Relaxed structures from a DFT study of these cases:
- C on Si's site with added F near the interface of nitrided SiO2 on the polar faces of 4H-SiC
- C on Si's site near the interface of nitrided SiO2 on the polar faces of 4H-SiC

They can include metastable forms and reference structures, such as a clean host or a free molecule. Learned potentials proposed many of the starting structures, and made any amorphous part.

A periodic cell (C84FH3N13O62Si121, charge -1), relaxed in r2SCAN:
284
Lattice="11.0972 0 0 -0.4268 11.089 0 -0.4669 -0.38 26.8402" pbc="T T T"
C 7.957 0.729 0.551
C 1.996 2.088 0.722
C 3.255 7.315 0.708
C 0.18 7.982 0.684
C 10.097 2.969 0.798
C 6.309 6.541 0.763
N 4.971 1.405 0.93
C 1.182 5.089 0.866
N 8.348 8.816 0.89
N 5.375 9.592 0.872
N 2.419 10.28 0.948
N 10.515 11.005 0.902
N 7.054 3.635 0.962
N 4.155 4.311 0.978
N 9.217 5.856 0.997
Si 9.7 1.166 1.321
Si 4.996 7.879 1.293
Si 1.962 8.583 1.345
Si 10.019 9.323 1.306
Si 7.075 10.035 1.266
Si 1.547 0.354 1.379
Si 6.645 1.932 1.361
Si 3.725 2.615 1.38
Si 0.73 3.364 1.435
Si 8.735 4.167 1.424
Si 5.803 4.8 1.448
Si 2.908 5.541 1.442
Si 8.018 7.106 1.409
Si 4.108 10.785 1.377
Si -0.191 6.288 1.462
C 9.653 1.169 3.22
C 6.673 1.887 3.25
C 4.962 7.796 3.202
C 1.959 8.531 3.239
C 10.102 9.28 3.217
C 7.102 10.059 3.188
C 1.549 0.413 3.261
C 3.675 2.616 3.271
C 0.704 3.373 3.299
C 8.78 4.122 3.282
C 5.812 4.847 3.311
C 2.843 5.59 3.305
C -0.155 6.336 3.303
C 7.946 7.089 3.277
C 4.113 10.759 3.259
Si 6.251 0.168 3.888
Si 3.259 0.894 3.916
Si 0.272 1.637 3.902
Si 8.37 2.386 3.896
Si 5.381 3.108 3.933
Si 2.42 3.852 3.933
Si 10.487 4.618 3.892
Si 7.509 5.361 3.923
Si 4.545 6.086 3.917
Si 1.556 6.821 3.919
Si 9.654 7.584 3.907
Si 6.666 8.328 3.866
Si 3.68 9.029 3.876
Si 0.699 9.781 3.907
Si 8.81 10.523 3.856
C 10.451 4.663 5.745
C 6.264 0.158 5.777
C 3.281 0.879 5.8
C 0.281 1.656 5.794
C 8.375 2.387 5.785
C 5.372 3.099 5.831
C 2.399 3.846 5.819
C 7.49 5.364 5.798
C 4.535 6.079 5.797
C 1.55 6.826 5.803
C 9.645 7.603 5.787
C 6.663 8.312 5.769
C 3.689 9.014 5.77
C 0.716 9.795 5.814
C 8.817 10.523 5.755
Si 0.63 3.435 6.306
Si 9.67 1.152 6.401
Si 6.672 1.871 6.448
Si 8.76 4.132 6.391
Si 5.791 4.832 6.439
Si 2.832 5.58 6.426
Si -0.18 6.378 6.396
Si 7.941 7.085 6.417
Si 4.967 7.795 6.424
Si 10.105 9.319 6.428
Si 7.115 10.024 6.411
Si 4.145 10.725 6.422
Si 1.596 0.438 6.485
Si 3.66 2.575 6.503
Si 1.994 8.549 6.458
C 0.361 3.706 8.112
C 9.698 1.153 8.272
C 6.697 1.839 8.327
C 8.689 4.16 8.26
C 5.755 4.793 8.323
C 2.828 5.551 8.296
C -0.211 6.456 8.268
C 7.946 7.078 8.308
C 4.988 7.752 8.312
C 2.03 8.533 8.345
C 10.14 9.356 8.318
C 7.151 9.999 8.302
C 4.222 10.65 8.28
C 1.709 0.437 8.373
C 3.674 2.453 8.392
F 1.301 2.855 8.727
Si 9.921 2.921 8.827
Si 7.998 0.636 8.934
Si 7.048 3.58 8.932
Si 1.067 5.275 8.851
Si 9.223 5.852 8.916
Si 6.241 6.52 8.944
Si 0.304 8.115 8.948
Si 8.437 8.804 8.94
Si 5.457 9.459 8.94
Si -0.037 -0.006 8.957
Si 4.949 1.268 8.99
Si 4.048 4.238 8.971
Si 3.279 7.272 8.956
Si 2.525 10.319 9.011
C 2.741 1.381 9.223
C 2.226 1.892 10.637
C 10.127 2.823 10.661
C 1.177 5.07 10.697
C 8.038 0.607 10.835
C 7.159 3.57 10.828
C 9.286 5.789 10.816
C 6.295 6.511 10.841
C 8.449 8.761 10.837
C -0.055 -0.106 10.861
C 5.079 1.305 10.877
C 4.158 4.276 10.876
C 3.308 7.226 10.867
C 0.309 8.002 10.861
C 5.459 9.443 10.853
C 2.487 10.15 10.913
Si 0.856 3.218 10.999
Si 9.755 1.129 11.417
Si 8.901 4.043 11.404
Si 8.011 7.028 11.428
Si 1.671 0.321 11.526
Si 6.755 1.838 11.453
Si 3.782 2.523 11.481
Si 5.882 4.786 11.474
Si 2.861 5.498 11.467
Si -0.097 6.246 11.456
Si 5.012 7.717 11.492
Si 2.022 8.446 11.501
Si 10.156 9.266 11.476
Si 7.157 9.976 11.458
Si 4.19 10.679 11.492
C 0.828 3.239 12.759
C 9.772 1.144 13.322
C 6.741 1.851 13.329
C 8.95 4.017 13.323
C 8.033 7.025 13.298
C 3.747 2.561 13.392
C 5.942 4.794 13.394
C 2.855 5.46 13.413
C -0.089 6.209 13.414
C 5.004 7.684 13.421
C 2.004 8.434 13.396
C 10.153 9.278 13.395
C 7.154 9.977 13.354
C 4.188 10.666 13.391
C 1.645 0.364 13.519
Si 0.414 1.795 13.848
Si 2.262 3.685 13.837
Si -0.308 4.324 13.794
Si 8.463 2.332 13.92
Si 7.706 5.293 13.907
Si 9.715 7.541 13.945
Si 3.723 8.938 13.948
Si 8.851 10.528 13.944
Si 6.305 0.127 13.964
Si 3.384 0.843 14.033
Si 5.474 3.09 13.998
Si 4.583 5.923 14.043
Si 6.736 8.229 13.973
Si 1.599 6.681 14.079
Si 0.758 9.698 14.083
C 0.769 3.275 15.105
O 7.987 5.402 15.53
H 6.751 8.217 15.456
O 8.454 2.181 15.568
O 3.525 8.885 15.577
O 8.61 10.726 15.587
N 6.358 0.389 15.715
O 3.689 0.933 15.664
O 4.569 5.647 15.691
N 9.548 7.724 15.666
N 5.425 3.076 15.767
N 0.769 9.383 15.839
N 1.652 6.741 15.871
Si 7.982 0.747 16.195
H 0.726 3.274 16.193
Si 5.109 1.44 16.31
Si 2.161 8.383 16.297
Si 9.019 6.27 16.422
Si 5.032 4.469 16.726
O 10.382 5.391 16.721
Si -0.594 8.729 16.704
Si 0.632 6.211 17.186
O 6.128 5.158 17.721
O 8.247 6.734 17.74
O 0.048 7.638 17.739
O 7.977 0.872 17.779
O 3.927 3.907 17.822
O 2.612 8.364 17.831
O 9.776 9.64 17.837
O 4.949 1.504 17.932
Si 6.891 6.34 18.509
O 1.173 5.622 18.628
Si 4.009 2.57 18.745
O 5.984 7.677 18.671
O 0.284 0.619 18.82
O 2.529 1.953 18.945
Si 10.016 10.436 19.217
Si 7.643 0.378 19.27
O 6.039 10.342 19.302
Si 2.484 8.825 19.355
O 2.079 10.39 19.36
Si 1.73 0.71 19.552
Si 5.554 8.836 19.721
O 9.009 -0.276 19.796
O 7.436 5.818 19.933
Si 0.687 6.362 20.029
O 3.966 8.766 19.989
O 7.424 1.721 20.142
O 10.143 6.214 20.124
O 1.448 7.817 20.104
O 4.607 2.808 20.222
O -0.372 9.787 20.566
Si 8.801 5.523 20.752
O 8.919 3.893 20.863
O 6.249 8.457 21.125
O 1.425 0.845 21.155
Si 7.912 2.709 21.341
O 1.183 5.643 21.401
Si 5.112 2.621 21.741
Si 0.204 10.668 21.826
O 6.537 3.384 21.895
O 5.419 1.077 22.149
O 8.556 6.136 22.219
O 7.581 10.443 22.169
O 8.644 1.849 22.507
Si 6.596 9.214 22.493
O 10.516 0.054 22.759
O 3.974 3.13 22.757
O 1.248 9.909 22.807
Si 8.963 0.34 23.011
Si 1.276 5.789 23.004
O 5.287 9.808 23.226
O 2.322 6.936 23.449
O 7.322 8.17 23.444
Si 5.265 0.237 23.526
Si 7.711 6.616 23.489
O 1.818 4.383 23.559
O 6.376 5.716 23.666
O -0.119 6.136 23.732
O 3.705 0.231 23.868
Si 3.171 3.669 24.045
Si 2.018 10.371 24.166
O 8.619 0.026 24.578
O 4.565 7.33 24.683
O 6.132 0.863 24.763
O 4.185 4.69 24.782
Si 5.277 5.878 24.833
O 8.615 6.548 24.806
Si 2.969 7.536 24.797
O 2.554 9.073 24.939
O 1.486 0.151 25.123
O 2.632 2.539 25.069
Si 10.106 6.069 25.098
O -0.075 2.177 25.208
O 8.249 2.381 25.341
Si 7.586 0.877 25.519
O 9.958 4.485 25.455
Si 1.4 1.671 25.691
Si 9.711 2.929 25.824
O 2.508 6.717 26.126
O -0.313 7.177 26.109
O 6.104 5.889 26.211
H 0.769 4.711 26.617

A periodic cell (C84FH3N13O62Si121, net moment 1 μB), relaxed in r2SCAN:
284
Lattice="11.0972 0 0 -0.4268 11.089 0 -0.4669 -0.38 26.8402" pbc="T T T"
C 7.962 0.73 0.553
C 2 2.087 0.723
C 3.259 7.314 0.707
C 0.184 7.982 0.683
C 10.102 2.97 0.799
C 6.314 6.539 0.762
N 4.976 1.404 0.934
C 1.186 5.088 0.869
N 8.352 8.817 0.894
N 5.38 9.593 0.875
N 10.52 11.005 0.905
N 7.058 3.634 0.967
N 4.159 4.31 0.982
N 9.221 5.856 1
N 2.424 10.28 0.953
Si 9.705 1.167 1.317
Si 5.001 7.878 1.286
Si 1.966 8.582 1.341
Si 10.024 9.323 1.301
Si 7.079 10.037 1.261
Si 1.552 0.355 1.373
Si 6.651 1.931 1.358
Si 3.728 2.614 1.375
Si 0.735 3.362 1.433
Si 8.74 4.166 1.42
Si 5.808 4.799 1.444
Si 2.913 5.54 1.438
Si 8.021 7.106 1.405
Si 4.113 10.784 1.372
Si -0.187 6.287 1.457
C 9.66 1.169 3.223
C 4.966 7.796 3.202
C 1.964 8.531 3.243
C 10.106 9.281 3.219
C 7.106 10.059 3.19
C 1.555 0.412 3.263
C 6.678 1.887 3.255
C 3.68 2.614 3.272
C 0.709 3.372 3.304
C 8.785 4.122 3.283
C 5.816 4.847 3.312
C 2.848 5.588 3.307
C -0.152 6.336 3.303
C 7.95 7.089 3.277
C 4.119 10.758 3.259
Si 6.254 0.166 3.885
Si 3.265 0.892 3.907
Si 0.279 1.635 3.899
Si 8.377 2.387 3.89
Si 5.385 3.108 3.928
Si 2.426 3.85 3.929
Si 10.491 4.618 3.887
Si 7.513 5.362 3.918
Si 4.55 6.087 3.912
Si 1.559 6.818 3.911
Si 9.657 7.585 3.902
Si 6.671 8.328 3.861
Si 3.686 9.029 3.871
Si 0.703 9.782 3.902
Si 8.814 10.523 3.852
C 10.455 4.662 5.744
C 6.265 0.157 5.784
C 3.288 0.877 5.798
C 0.291 1.652 5.803
C 8.384 2.388 5.784
C 5.375 3.098 5.836
C 2.407 3.842 5.826
C 7.492 5.365 5.797
C 4.539 6.08 5.797
C 1.552 6.82 5.801
C 9.648 7.605 5.786
C 6.666 8.313 5.769
C 3.694 9.017 5.776
C 0.722 9.796 5.82
C 8.82 10.524 5.756
Si 0.635 3.436 6.302
Si 9.676 1.151 6.396
Si 6.685 1.874 6.429
Si 8.763 4.136 6.386
Si 5.794 4.835 6.435
Si 2.837 5.578 6.42
Si -0.18 6.378 6.39
Si 7.943 7.087 6.414
Si 4.972 7.795 6.419
Si 1.995 8.539 6.435
Si 10.106 9.319 6.425
Si 7.12 10.023 6.407
Si 4.145 10.728 6.424
Si 1.609 0.438 6.476
Si 3.665 2.57 6.491
C 0.344 3.728 8.101
C 9.713 1.158 8.272
C 6.725 1.853 8.313
C 8.689 4.168 8.257
C 5.752 4.794 8.323
C 2.827 5.542 8.294
C -0.216 6.461 8.264
C 7.946 7.083 8.307
C 4.986 7.76 8.311
C 2.019 8.502 8.329
C 10.145 9.365 8.318
C 7.148 10.006 8.302
C 4.197 10.675 8.313
C 1.757 0.447 8.405
C 3.669 2.42 8.415
F 1.283 2.9 8.767
Si 9.916 2.93 8.828
Si 8.017 0.633 8.938
Si 7.056 3.6 8.936
Si 1.061 5.287 8.851
Si 9.22 5.857 8.919
Si 6.243 6.527 8.947
Si 8.434 8.808 8.943
Si -0.036 -0.006 8.972
Si 5.051 1.292 8.974
Si 4.053 4.245 8.984
Si 3.288 7.255 8.96
Si 0.285 8.108 8.953
Si 5.457 9.464 8.951
Si 2.508 10.197 8.99
C 2.621 1.513 9.174
C 2.227 1.899 10.634
C 10.127 2.828 10.66
C 1.176 5.077 10.696
C 8.041 0.611 10.834
C 7.16 3.574 10.828
C 9.286 5.794 10.817
C 6.295 6.516 10.841
C 8.45 8.766 10.837
C -0.055 -0.103 10.865
C 5.08 1.308 10.862
C 4.16 4.282 10.879
C 3.309 7.227 10.865
C 0.309 8.007 10.86
C 5.46 9.446 10.855
C 2.489 10.153 10.894
Si 0.844 3.236 11.008
Si 9.756 1.135 11.425
Si 8.902 4.05 11.411
Si 8.012 7.032 11.434
Si 1.667 0.319 11.524
Si 6.76 1.843 11.457
Si 3.79 2.533 11.48
Si 5.887 4.793 11.482
Si 2.859 5.502 11.476
Si -0.099 6.251 11.465
Si 5.014 7.719 11.5
Si 2.022 8.446 11.504
Si 10.153 9.268 11.484
Si 7.16 9.979 11.464
Si 4.195 10.68 11.49
C 0.83 3.243 12.762
C 9.773 1.148 13.324
C 6.74 1.855 13.326
C 8.951 4.02 13.325
C 8.033 7.03 13.299
C 3.747 2.562 13.382
C 5.943 4.798 13.396
C 2.856 5.464 13.414
C -0.087 6.213 13.416
C 5.005 7.688 13.422
C 2.006 8.44 13.389
C 10.153 9.283 13.395
C 7.155 9.982 13.354
C 4.188 10.671 13.381
C 1.649 0.368 13.505
Si 0.416 1.798 13.849
Si 2.264 3.689 13.84
Si -0.308 4.329 13.802
Si 8.462 2.335 13.925
Si 7.708 5.298 13.914
Si 3.723 8.943 13.948
Si 8.85 10.531 13.95
Si 6.305 0.131 13.967
Si 3.386 0.846 14.03
Si 5.475 3.095 14.002
Si 4.585 5.927 14.05
Si 9.715 7.546 13.953
Si 6.737 8.232 13.979
Si 1.601 6.687 14.086
Si 0.759 9.701 14.085
C 0.774 3.274 15.106
O 7.993 5.407 15.531
H 6.749 8.223 15.46
O 8.449 2.182 15.568
O 3.522 8.898 15.572
O 8.607 10.731 15.587
N 6.354 0.393 15.711
O 3.687 0.937 15.655
O 4.569 5.649 15.691
N 9.546 7.733 15.667
N 5.42 3.08 15.764
N 0.77 9.39 15.834
N 1.658 6.751 15.869
Si 7.979 0.749 16.203
H 0.733 3.271 16.194
Si 5.105 1.443 16.314
Si 2.164 8.393 16.303
Si 9.024 6.276 16.429
Si 5.034 4.474 16.733
O 10.391 5.399 16.71
Si -0.594 8.739 16.707
Si 0.638 6.217 17.189
O 6.136 5.164 17.716
O 8.252 6.738 17.743
O 0.053 7.646 17.733
O 7.969 0.873 17.783
O 3.93 3.909 17.824
O 2.616 8.375 17.833
O 9.779 9.65 17.836
O 4.945 1.506 17.93
Si 6.896 6.343 18.516
O 1.178 5.627 18.626
O 5.989 7.679 18.675
O 0.29 0.622 18.822
Si 4.01 2.573 18.754
O 2.53 1.959 18.951
Si 10.021 10.441 19.221
Si 7.643 0.379 19.279
O 6.04 10.343 19.308
Si 2.488 8.83 19.362
O 2.086 10.395 19.364
Si 1.734 0.714 19.56
Si 5.558 8.836 19.728
O 9.012 -0.274 19.796
O 7.443 5.814 19.934
Si 0.692 6.362 20.033
O 3.97 8.764 19.993
O 7.428 1.724 20.147
O 10.149 6.213 20.124
O 1.449 7.819 20.102
O 4.616 2.811 20.224
O -0.368 9.789 20.567
Si 8.808 5.523 20.756
O 8.927 3.895 20.871
O 6.253 8.456 21.13
O 1.428 0.847 21.161
Si 7.919 2.711 21.347
O 1.193 5.644 21.403
Si 5.118 2.623 21.746
Si 0.209 10.667 21.829
O 6.543 3.385 21.902
O 5.421 1.078 22.152
O 8.562 6.143 22.221
O 7.583 10.446 22.172
O 8.65 1.85 22.513
Si 6.6 9.216 22.497
O 10.521 0.051 22.765
O 3.979 3.133 22.759
O 1.253 9.906 22.811
Si 8.969 0.34 23.011
Si 1.285 5.788 23.005
O 5.29 9.809 23.231
Si 5.267 0.237 23.527
Si 7.715 6.62 23.49
O 2.334 6.933 23.452
O 7.326 8.175 23.452
O 1.821 4.382 23.566
O 6.379 5.72 23.668
O -0.11 6.14 23.733
O 3.708 0.231 23.875
Si 3.177 3.67 24.046
Si 2.022 10.368 24.169
O 8.625 0.028 24.582
O 4.572 7.331 24.706
O 6.133 0.864 24.768
O 4.189 4.691 24.789
Si 5.282 5.876 24.834
O 8.619 6.547 24.808
Si 2.974 7.536 24.8
O 2.555 9.071 24.947
O 1.49 0.148 25.131
O 2.639 2.541 25.075
Si 10.111 6.071 25.093
O -0.071 2.177 25.211
O 8.25 2.386 25.347
Si 7.589 0.88 25.513
O 9.967 4.488 25.461
Si 1.406 1.67 25.686
Si 9.716 2.931 25.82
O 2.504 6.715 26.13
O -0.309 7.177 26.111
O 6.114 5.879 26.215
H 0.772 4.708 26.619

A periodic cell (C84FH3N13O62Si121, charge +1), relaxed in r2SCAN:
284
Lattice="11.0972 0 0 -0.4268 11.089 0 -0.4669 -0.38 26.8402" pbc="T T T"
C 7.978 0.698 0.533
C 2.025 2.054 0.696
C 3.288 7.287 0.687
C 0.212 7.955 0.66
C 10.126 2.937 0.774
C 1.216 5.057 0.842
C 6.341 6.508 0.756
N 5.003 1.367 0.913
N 7.077 3.599 0.948
N 8.376 8.782 0.89
N 5.409 9.558 0.865
N 2.457 10.242 0.925
N 10.542 10.966 0.882
N 4.19 4.28 0.965
N 9.247 5.824 0.986
Si 7.104 10.003 1.247
Si 1.581 0.314 1.327
Si 9.72 1.129 1.276
Si 6.674 1.896 1.339
Si 3.758 2.58 1.337
Si 5.03 7.846 1.274
Si 1.996 8.549 1.321
Si 10.049 9.287 1.284
Si 4.142 10.749 1.349
Si 0.762 3.328 1.393
Si 8.759 4.131 1.387
Si 5.836 4.769 1.43
Si 2.945 5.515 1.404
Si -0.157 6.261 1.421
Si 8.049 7.072 1.399
C 1.587 0.365 3.216
C 9.67 1.124 3.182
C 6.703 1.852 3.241
C 3.715 2.58 3.238
C 8.803 4.081 3.248
C 4.997 7.765 3.199
C 1.995 8.497 3.229
C 10.131 9.24 3.212
C 7.13 10.021 3.185
C 4.145 10.726 3.243
C 0.737 3.333 3.276
C 5.849 4.816 3.307
C 2.884 5.567 3.276
C -0.115 6.311 3.266
C 7.985 7.05 3.282
Si 0.289 1.562 3.808
Si 10.5 4.602 3.81
Si 8.837 10.48 3.838
Si 6.279 0.132 3.872
Si 3.289 0.861 3.872
Si 8.404 2.349 3.868
Si 5.417 3.078 3.905
Si 2.478 3.832 3.857
Si 7.551 5.32 3.917
Si 4.583 6.057 3.902
Si 1.591 6.786 3.89
Si 9.696 7.539 3.901
Si 6.703 8.289 3.859
Si 3.715 8.999 3.858
Si 0.729 9.742 3.876
C 10.494 4.618 5.646
C 0.296 1.574 5.692
C 6.285 0.127 5.779
C 3.299 0.861 5.77
C 8.414 2.345 5.774
C 5.404 3.075 5.816
C 2.443 3.828 5.757
C 7.557 5.306 5.812
C 4.574 6.047 5.799
C 1.591 6.787 5.792
C 9.707 7.531 5.804
C 6.706 8.269 5.774
C 3.721 8.993 5.771
C 0.744 9.758 5.799
C 8.847 10.477 5.757
Si 0.683 3.347 5.944
Si 1.608 0.409 6.415
Si 9.696 1.111 6.378
Si 6.706 1.849 6.415
Si 3.685 2.567 6.435
Si 8.847 4.071 6.397
Si 5.847 4.806 6.427
Si 2.865 5.555 6.41
Si -0.112 6.279 6.401
Si 7.993 7.035 6.422
Si 5.003 7.771 6.415
Si 2.018 8.513 6.421
Si 10.135 9.258 6.415
Si 7.14 9.988 6.403
Si 4.154 10.716 6.405
F 0.347 3.459 7.532
C 1.688 0.507 8.344
C 9.736 1.099 8.277
C 6.716 1.851 8.31
C 8.914 4.041 8.303
C 5.855 4.779 8.318
C 2.9 5.532 8.304
C -0.072 6.201 8.311
C 8.013 7.021 8.32
C 5.013 7.759 8.311
C 2.023 8.509 8.324
C 10.17 9.258 8.313
C 7.155 9.984 8.302
C 4.17 10.702 8.306
C 3.611 2.497 8.354
Si 8.004 0.619 8.941
Si 5.003 1.337 8.94
Si 7.164 3.573 8.947
Si 8.442 8.766 8.947
Si 5.445 9.479 8.948
Si -0.056 -0.08 8.951
C 2.22 1.919 8.953
Si 10.147 2.748 9.017
Si 4.133 4.276 8.966
Si 9.301 5.772 8.958
Si 6.287 6.525 8.952
Si 3.31 7.277 8.966
Si 0.321 7.988 8.962
Si 2.463 10.242 8.953
Si 1.287 5.059 9.072
C 1.201 2.932 9.333
C 2.104 2.049 10.544
C 7.984 0.636 10.841
C 4.992 1.368 10.833
C 9.98 2.86 10.829
C 7.108 3.61 10.843
C 6.275 6.553 10.848
C 8.417 8.789 10.842
C -0.124 -0.066 10.851
C 4.129 4.355 10.869
C 1.146 5.213 10.882
C 9.268 5.812 10.866
C 3.284 7.285 10.875
C 0.274 8.053 10.871
C 5.417 9.49 10.85
C 2.428 10.247 10.863
Si 0.618 3.442 11.121
Si 3.727 2.631 11.441
Si 1.571 0.393 11.482
Si 9.683 1.15 11.493
Si 6.697 1.88 11.455
Si 8.801 4.095 11.497
Si 5.853 4.84 11.495
Si -0.146 6.345 11.55
Si 7.986 7.061 11.456
Si 4.991 7.763 11.508
Si 1.985 8.51 11.5
Si 10.111 9.303 11.49
Si 7.118 10.004 11.469
Si 4.145 10.732 11.472
Si 2.85 5.574 11.554
C 0.788 3.28 12.832
C 6.686 1.89 13.322
C 3.688 2.609 13.346
C 7.995 7.069 13.321
C 9.723 1.17 13.376
C 8.896 4.062 13.4
C 5.904 4.842 13.408
C 4.97 7.732 13.429
C 1.97 8.492 13.381
C 10.111 9.321 13.4
C 7.11 10.016 13.355
C 4.141 10.717 13.356
C 1.599 0.423 13.468
C 2.836 5.513 13.468
C -0.132 6.266 13.481
Si 0.365 1.829 13.893
Si 2.23 3.736 13.883
Si -0.359 4.379 13.879
Si 3.686 8.992 13.945
Si 6.255 0.167 13.963
Si 3.338 0.891 13.999
Si 8.403 2.366 13.963
Si 5.424 3.135 13.996
Si 7.66 5.348 13.963
Si 9.669 7.595 13.991
Si 6.697 8.275 13.995
Si 8.798 10.554 13.979
Si 4.561 5.977 14.088
Si 1.569 6.745 14.115
Si 0.719 9.747 14.078
C 0.746 3.301 15.16
H 6.704 8.272 15.474
O 3.625 0.983 15.623
O 8.378 2.193 15.598
O 7.939 5.482 15.573
O 3.488 8.964 15.566
O 8.536 10.736 15.609
N 6.287 0.418 15.704
O 4.57 5.705 15.725
N 9.493 7.803 15.695
N 5.356 3.114 15.753
N 0.736 9.45 15.825
N 1.641 6.819 15.883
Si 7.908 0.754 16.225
H 0.713 3.295 16.248
Si 5.041 1.474 16.303
Si 2.137 8.464 16.317
Si 8.988 6.342 16.462
O 10.366 5.466 16.698
Si -0.624 8.802 16.718
Si 5.016 4.507 16.754
Si 0.614 6.278 17.195
O 6.139 5.165 17.731
O 0.032 7.707 17.735
O 7.897 0.868 17.799
O 3.912 3.944 17.841
O 8.233 6.783 17.789
O 2.593 8.457 17.841
O 9.761 9.719 17.839
O 4.887 1.526 17.916
Si 6.878 6.348 18.55
O 1.164 5.671 18.613
O 5.952 7.669 18.706
O 0.287 0.667 18.846
Si 3.993 2.606 18.771
O 2.513 2.011 18.999
Si 10.013 10.489 19.235
Si 7.616 0.386 19.308
Si 2.469 8.871 19.386
O 6.028 10.336 19.35
O 2.083 10.441 19.405
Si 1.723 0.757 19.599
O 9.006 -0.231 19.811
Si 5.535 8.83 19.761
O 7.438 5.802 19.955
Si 0.688 6.383 20.036
O 3.947 8.776 20.018
O 10.148 6.217 20.127
O 1.429 7.846 20.104
O 7.408 1.74 20.159
O 4.646 2.83 20.221
O -0.374 9.811 20.564
Si 8.812 5.522 20.767
O 8.937 3.895 20.887
O 1.406 0.871 21.198
O 6.23 8.431 21.158
Si 7.927 2.712 21.361
O 1.211 5.648 21.387
Si 5.136 2.625 21.745
Si 0.207 10.666 21.839
O 6.557 3.386 21.93
O 5.432 1.075 22.143
O 8.577 6.153 22.226
O 7.583 10.424 22.165
O 8.663 1.83 22.508
Si 6.597 9.201 22.514
O 3.986 3.127 22.748
O 10.521 0.018 22.79
O 1.265 9.889 22.794
Si 8.968 0.317 23.004
Si 1.304 5.783 22.99
O 5.295 9.808 23.249
O 2.359 6.921 23.439
Si 5.269 0.24 23.52
Si 7.726 6.616 23.496
O 7.326 8.167 23.475
O 1.831 4.376 23.557
O 6.399 5.702 23.667
O -0.095 6.134 23.712
O 3.709 0.233 23.858
Si 3.188 3.663 24.034
Si 2.038 10.351 24.148
O 8.615 0.005 24.573
O 4.598 7.315 24.711
O 6.128 0.873 24.765
O 4.2 4.677 24.788
Si 5.301 5.855 24.83
O 8.635 6.534 24.812
Si 3 7.525 24.784
O 2.586 9.061 24.928
O 1.502 0.121 25.118
O 2.652 2.53 25.062
Si 10.13 6.054 25.071
O -0.056 2.154 25.186
O 8.261 2.37 25.336
O 9.989 4.47 25.444
Si 7.588 0.867 25.495
Si 1.422 1.647 25.655
Si 9.733 2.91 25.79
O 2.522 6.705 26.114
O -0.28 7.156 26.091
O 6.137 5.848 26.211
H 0.801 4.676 26.592
